Computed values

Formula  Case  Method  Remark  Mo height above the topmost atoms of the clean surface [Å]  Distance of Mo from the ideal lattice position [Å]  Shortest Mo–Si distance [Å]  net charge on molybdenum (Bader partitioning) [e]  Maximum displacement of the host atoms [Å]
Mo in place of one Ti atom 1.3 Å below the Si-terminated C49-TiSi2(021) surface  axes a < c < b  rev-vdW-DF2  the real surface would probably be partly covered by its own adatoms  -1.43  0.15  2.49  0.22  0.14